formula & space group & case & theory & remark & result \\
\hline
Tl3VSe4 & I-43m & +4.5% biaxial strain in the (111) plane & HISS & - & calculated minimum direct band gap 2.491 eV \\
cubic Te & Pm$\bar{3}$m & at a pressure of 3 GPa & PBEsol & doubtful & electron-phonon mass enhancement parameter λ 0.781; electronic mean free path at T = 300 K 7.261 nm \\